DFT results

formula	system	functional	remark	result
H/Ge(111)	neutral Te atom on Ge's site, lateral cell area of 1.25 nm²	HSE06-D3(BJ)//r2SCAN+rVV10	r2SCAN+rVV10 missed its lab check	segregation energy from the eighth atomic layer to the top atomic layer (negative if favourable) 0.51 eV; 8th-to-top-layer segregation energy including loss of the site's H as ½ H2(g), negative if favoured -1.66 eV
clean GaAs(001)-c(4×4)β, strained by +3.0% in its plane	neutral Sb atom on As's site, lateral cell area of 1.35 nm²	ωB97M-V//r2SCAN+rVV10	r2SCAN+rVV10 missed its lab check	segregation energy from the eighth atomic layer to the top atomic layer (negative if favourable) -0.71 eV; segregation energy from the eighth atomic layer to the second atomic layer (a fourfold site next to two anions) (negative if favourable) -0.31 eV; segregation energy from the eighth atomic layer to the second atomic layer (a threefold site next to one anion) (negative if favourable) -0.42 eV; ΔE_seg from layer 8 to layer 4 (negative values favour segregation) -0.21 eV; E_seg, L8 → L6 (negative if favorable) 0.04 eV